Simulation summary

Formula & Symmetry & Case & Functional & Result \\
\hline
rhombohedral InAlO$_3$ & R32, rhombohedral & - & DFT (LDA) & cell parameter a 5.152 Å; c-axis lattice parameter 13.48 Å; mass per unit volume 6.100 g/cc; average nearest-neighbor distance ⟨d$_{NN}$⟩ 1.957 Å; mean interatomic distance between aluminum and its 6 nearest neighbouring atoms 1.938 Å \\
monoclinic HfZrO$_4$ (hafnium zirconate) & Pc, monoclinic & (010) facet, 15.1 Å film & HSE06@PBE & valence band maximum below the vacuum level 8.2 eV \\